Computed values

At the HSE06 ΔSCF on r2SCAN+rVV10 geometries level, a surface Zr atom (bonded to 6 O, and to F of the adsorbate; 1.6 Å below the adsorbate-free surface's top heavy atom) beside reacted CF3COOH (split into C2F3O2 (on Zr) and H (on O)) on monoclinic ZrO2(-111) hydroxylated to 4.5 bridged OH groups/nm² (adsorbate coverage of 0.75 per nm²) (remark: its lab check passed, but had no case like this; its calibration, in a metal, may not carry over; other products may be lower; less sure for a transition metal in a compound) shows a Zr 3d5/2 core-level binding energy (CLBE, from the surface's pre-adsorption vacuum level, aligned to one measured peak) of 185.87 eV.